With DFT (LDA), we obtain for Si-II (remark: doubtful: it includes the strain energy of another functional's geometry) a total energy with respect to the P6/mmm structure of -6.56 meV atom⁻¹. With vdW-DF-C09, we obtain for SrPt2Zn3 (C2/m) (remark: doubtful: it includes the strain energy of another functional's geometry) a total energy with respect to the P6/mmm structure of 76.29 meV atom⁻¹.